Computed values

[r2SCAN+rVV10 on rescaled rev-vdW-DF2 geometries] Zn in place of one Ti atom 4.6 Å below the Si/Ti-terminated C54-TiSi2(131) surface, axes a < b < c (remark: the same calculation in rev-vdW-DF2 missed its lab check on pure metals): E_sub (Zn replacing Ti, solid Zn and Ti as references) = 3.31 eV